DFT results

Task: estimate the DFT-PBEsol result for ordered FeSbSe0.25S0.75 [P1, triclinic].
Answer: energy of mixing from FeSbSe and FeSbS in the P21/c structure 8.180 meV/atom

Q: What does hybrid DFT (HSE06) give for ordered FeSbSe0.75S0.25 [P1, triclinic]?
A: The energy of mixing from FeSbSe and FeSbS in the P21/c structure is 7.378 meV/atom.